Simulation summary

formula & space group & case & theory & remark & offset ΔQ of the potential energy curve minima for charge states -1 and -2 [amu^½ Å] & largest atomic displacement between the -1 and -2 charge states [Å] \\
\hline
β-Si3N4 & P63/m & Hg on Si's site, net spin 1 μB at charge -1 and 0 μB at charge -2 & HISS & - & 1.47 & 0.09 \\
monoclinic HfO2 & P21/c & interstitial Ru, net spin 1 μB at charge -1 and 0 μB at charge -2 & DFT-r2SCAN & one charge is never the lowest (negative U) & 2.66 & 0.18 \\